DFT results

- Zr2NbO2N3 [Cmc21]: DFT (r2SCAN) calculated density 5.26 g/cm³, decomposition energy ΔE_d (compound minus competing phases) 0 meV atom⁻¹, E_coh 7.01 eV/atom
- Hg2ScLaLi2Sb4 [#164]: DFT (r2SCAN) formation energy from the elements -0.71 eV/atom
- ordered NaInSb3.5As0.5 [#11]: DFT (r2SCAN) G 13 GPa, Young's modulus of elasticity 32 GPa
- K2MgSb [P4/nmm]: DFT (r2SCAN) width of the transparency window above the lowest plasmon 1.13 eV, hyperbolic window width ΔE 0.33 eV, CIELAB chroma 13, CIELAB lightness 47, color coordinate a* -1, b* (yellowness/blueness) -13
- Nb7V2O10 [P4/mmm]: r2SCAN+U calculated density 6.73 g/cm³, decomposition energy ΔE_d (compound minus competing phases) 36 meV atom⁻¹, DOS(E_F) 0.34 per eV per atom
- Re3W6Ti [#166]: r2SCAN, for the best-conducting or the mean polarisation (remark: above a zero of ε1 at 0.42 eV that is too damped to count) lowest plasmon energy ħω_p (highest-conductivity or averaged polarization) 16.14 eV
- MgSb2I2 [#166], carriers: electrons: hybrid DFT (HSE06) minimum vertical separation between the two lowest conduction bands near the CBM (HSE06, up to 5 eV) 0.77 eV
- Al3SbTe3 [#38]: r2SCAN+rVV10 formation energy from the elements -0.37 eV/atom
- Ta2Hf2O9 [#15]: DFT (r2SCAN) volume 12.3 A^3/atom
- Cu3Y2TlO6 [#12], temperature: 300, grain: 50: hybrid DFT (HSE06) HSE06 κ_ph(300 K) along the crystallographic c axis from the Peierls–Boltzmann equation 15.36 W/m·K, fraction of bulk lattice thermal conductivity retained at a grain size of 50 nm at 300 K (HSE06) 38 %
- ZnIn2SnAs4 [I-4], (001) surface: r2SCAN+rVV10 surface formation energy 0.84 J m-2
- Ti8Li5O16 [#111], wavelength: 555, thickness: 200: r2SCAN, for the best-conducting or the mean polarisation lowest plasmon energy ħω_p (highest-conductivity or averaged polarization) 1.95 eV
- GaLiGe2Si5As2 [#156], (0001) surface plane: r2SCAN+rVV10 surface formation energy 0.29 J m-2
- AgO [#13], (011) surface plane: DFT (r2SCAN) surface formation energy 0.65 J m-2
- InMg3P3 [#160], (10-14) surface plane: DFT (r2SCAN) (remark: may be polar) surface formation energy 0.86 J m-2
- Al11Cu5Li16 [#217]: DFT (r2SCAN) decomposition energy ΔE_d (compound minus competing phases) 10 meV atom⁻¹, E_coh 2.84 eV/atom, DOS(E_F) 0.25 per eV per atom
- SnCa2O4 [#26], (001) surface plane: DFT (r2SCAN) (remark: may be polar) surface formation energy 1.36 J m-2
- CsW2(NO2)F14 [P-1]: BSE on r2SCAN O K-edge XLD 11.66 Mb, BSE core-exciton binding energy of the first O K-edge peak 8.1 eV
- Cd4PTe2I [#31], temperature: 300: r2SCAN+rVV10 c-axis lattice thermal conductivity at 300 K from the Boltzmann transport equation with r2SCAN 1.14 W/m·K
- LaBi2 [P21/c]: r2SCAN+rVV10 bulk modulus K 49 GPa
- BeKBAs2 [#119]: r2SCAN+rVV10 formation energy from the elements -0.13 eV/atom
- SnFe8 [#148], (2-1-13) surface plane: DFT (r2SCAN) surface formation energy 2.07 J m-2
- ordered Mg0.5Cd0.5Sb [#14]: r2SCANh volume 28.8 A^3/atom
- SnGaNaP2 [#186], temperature: 300: Boltzmann equation in the hybrid HSE06 HSE06-BTE ⟨κ_l⟩ at 300 K 4.42 W/m·K, HSE06 lattice thermal conductivity along the least conductive direction at 300 K 1.27 W/m·K, HSE06 anisotropy ratio (max/min) of the lattice thermal conductivity at 300 K 4.7, mean relative phonon linewidth at 300 K (HSE06) 1.8 %, relative weight of the Wigner coherence term in κ_lat at 300 K (BTE with the HSE06 hybrid functional) 1.76 %